Simulation summary

With r2SCAN with HSE06 band edges, we obtain for the Au vacancy in Y3Au3Sb4 in I-43d, #220 a (−/0) level relative to the valence band maximum of 0.01 eV and a (−/0) level's depth below the conduction band minimum of 0.96 eV.
With HSE06, we obtain for an Al-for-Mg substitution in MgCdZn2Te4 in I-42m, #121 a (0/+) level relative to the valence band maximum of 2.22 eV and a (0/+) level's depth below the conduction band minimum of 0.02 eV.